First-principles data

When Be2Zn3Se3TeS [Cm] is calculated with DFT-HSE06, the calculated direct gap Eg,dir is 2.985 eV.
We ran DD-PBE0 on InO3Sb [R3m] and found that its calculated direct gap Eg,dir is 5.668 eV.